LAK ΔSCF on r2SCAN geometries gives a Zr atom (bonded to 8 O at 2.08 to 2.51 Å; 2.1 Å from the defect's centre; 3.1 Å into the monoclinic ZrO2(010) from the electrode's outer plane) at an O vacancy (2.0 Å into the monoclinic ZrO2(010) from the electrode's outer plane) in a stack of monoclinic ZrO2(010) between TiN(001) electrodes with 5.5 more O per nm² (remark: atoms' shifts narrowly missed their lab check; one small model of the interface; includes a wider rearrangement of the stack; atoms move off their sites; the defect has rebonded away from its first site; a final state screened by an electron from the metal, up to 1 eV under the poorly screened one; the oxide's binding energies are probably too high) a difference of the Zr 3d binding energy from that of gaseous ZrF4 (the solid's counted from the Fermi level, and the gas's from the vacuum level) of -8.76 eV.

PBEsol ΔSCF on HSE06 geometries predicts that the mean line of the regular Zr atoms inside the amorphous Hf0.5Zr0.5O2 in a stack of amorphous Hf0.5Zr0.5O2 on amorphous SiO2 (remark: one small model of the interface) has a difference of the Zr 3d binding energy from that of gaseous ZrF4 (the solid's counted from the valence band maximum of amorphous Hf0.5Zr0.5O2, and the gas's from the vacuum level) of -10.84 eV.

LAK ΔSCF on r2SCAN geometries predicts that a Zr atom (bonded to 1 H at 1.91 Å and 7 O at 2.11 to 2.44 Å; bonded to the added H; 2.8 Å into the orthorhombic Hf0.5Zr0.5O2 from the electrode's outer plane that the polarization points away from) at interstitial H (2.2 Å into the orthorhombic Hf0.5Zr0.5O2 from the electrode's outer plane that the polarization points away from) in a stack of TiN(111)/Hf0.5Zr0.5O2 (orthorhombic)/TiN(111) + 5.6 O/nm² (remark: atoms' shifts narrowly missed their lab check; one small model of the interface; the oxide has a head-to-head domain wall; a final state screened by an electron from the metal, up to 1 eV under the poorly screened one; the oxide's binding energies are probably too high) has a difference of the Zr 3d binding energy from that of gaseous ZrF4 (the solid's counted from the Fermi level, and the gas's from the vacuum level) of -9.07 eV.

PBEsol ΔSCF on r2SCAN geometries gives a Zr atom (bonded to 6 O at 2.04 to 2.45 Å and 1 Pt at 2.81 Å; 2.8 Å into the amorphous ZrO2 from the electrode's outer plane) in a stack of amorphous ZrO2 film between (111)-oriented platinum electrodes (remark: atoms' shifts narrowly missed their lab check; one small model of the interface; the oxide's binding energies are probably too high) a difference of the Zr 3d binding energy from that of gaseous ZrF4 (the solid's counted from the Fermi level, and the gas's from the vacuum level) of -9.65 eV.

LAK ΔSCF on r2SCAN geometries predicts that a Zr atom (bonded to 7 O at 2.08 to 2.60 Å; 3.4 Å from the defect's centre; 2.9 Å into the orthorhombic Hf0.5Zr0.5O2 from the electrode's outer plane that the polarization points towards) at H on O's site (1.1 Å outside the electrode's outer plane that the polarization points towards) in a stack of orthorhombic Hf0.5Zr0.5O2 capacitor with W(001) electrodes and 6.0 excess oxygen atoms per nm² (remark: atoms' shifts narrowly missed their lab check; one small model of the interface; the stack has a lower, rebuilt form; includes a wider rearrangement of the stack; a final state screened by an electron from the metal, up to 1 eV under the poorly screened one; the oxide's binding energies are probably too high) has a difference of the Zr 3d binding energy from that of gaseous ZrF4 (the solid's counted from the Fermi level, and the gas's from the vacuum level) of -9.58 eV.